KrF3 (P21/c), at 1.5 GPa by rVV10 => volume per atom 15.3 Å³/atom
Pb3SnCd2Te6 (P-3m1), P-3m1 order with 0% unlike pairs by r²SCAN => volume per atom 32.0 Å³/atom
Al5PAs2Sb2 (I-4m2, #119), in the Ga5PAs2Sb2 lattice by HSE => calculated energy band gap 1.52 eV
YCuNiGe2 (I-4m2, #119) by SCAN+rVV10 => reflectance at 589 nm 43.68 %, refractive index at 589 nm 2.668, extinction coefficient at 589 nm 2.344, refractive index at 193 nm 1.683, extinction coefficient at 193 nm 2.346
AuInO2 (P63/mmc) by WC => N(E) within ~0.2 eV of EF 0.186 states/eV per atom
K2PdS2 (Cmc2_1, #36) by PET-OMat-S (machine-learned potential) => ΔEf -0.91 eV per atom
HfFe4Pd (F-43m, #216) by GGA-PBEsol => calculated energy band gap 0.00 eV
Hf3ZrS8 (R-3m, #166), +2.4% axial strain in the [1-100] direction by GLLB-SC => hole eff. mass (directional harmonic avg.) 0.443 mₑ
Fe3CoPt2Ni2 (Pmmm), -0.75% uniaxial strain along [100] by GGA-PBEsol => distance from iron to the furthest atom in its first coordination sphere 2.594 Å, ⟨ε⊥⟩ 0.283 %
In3GaAl2Sb6 (Cm), Cm order with 67% unlike pairs by HSE => calculated energy band gap 0.87 eV
Sr4PBiS (I4mm, #107), under 3 GPa by PET-OMAD-S+D3(BJ) (machine-learned potential) => volume per atom 30.3 Å³/atom
LaZn2GeC (Cmcm, #63), +0.8% isotropic strain within the (001) plane by GGA-PBEsol => N(E) within ~0.2 eV of EF 0.408 states/eV per atom, strain energy per atom 0.972 meV per atom, mean in-plane stress σ∥ (positive = tensile) 1.195 GPa